{"formula": "Im-3m Mo(110) on P212121 BaSiO3(001)", "xc": "r2SCAN+rVV10", "remark": "this method failed a lab check: work of separation", "separation work [J/m2]": 0.854}
{"formula": "Ti4GeN3", "sg": "P63/mmc", "xc": "r2SCAN meta-GGA", "incompressibility [GPa]": 225}
{"formula": "CrB-type NiB(010) on a rhombohedral InGaZnO4(11-20) substrate", "xc": "r2SCAN+rVV10", "remark": "this method failed a lab check: work of separation", "separation work [J/m2]": 1.18}
{"formula": "Fm-3m Cu(110) on P63/mmc YCuO2(10-10)", "xc": "r2SCAN+rVV10", "remark": "this method failed a lab check: work of separation", "separation work [J/m2]": 1.29}
{"formula": "fcc Ag(111) on a trigonal SrMg2Bi2(0001) substrate", "xc": "r2SCAN+rVV10", "closest atomic contact across the interface [Å]": 2.74, "interface dipole (ID) [eV]": 1.34}
{"formula": "Fm-3m Ag(111) on F-43m AlP(111)A", "xc": "r2SCAN+rVV10", "closest atomic contact across the interface [Å]": 2.60, "interface dipole (ID) [eV]": 0.476}
{"formula": "SnSe/HfS3 heterobilayer", "xc": "r2SCAN+rVV10 with HSE06 band edges", "remark": "unreliable, as it has next to no gap; this method failed a lab check: barrier for holes", "valence-band offset (HfS3 minus SnSe) [eV]": -1.81}
{"formula": "Fm-3m VN(100) on Fm-3m Co2MnAl(100)", "xc": "r2SCAN+rVV10", "closest atomic contact across the interface [Å]": 1.89}